DFT results

Rb5RuO4 (P4/nmm, no. 129) was studied in r2SCAN+rVV10, where its modulus of the oxygen nuclear quadrupole coupling e²Qq/h equals 1.17 MHz and its max. NQR freq. (O) equals 0.317 MHz.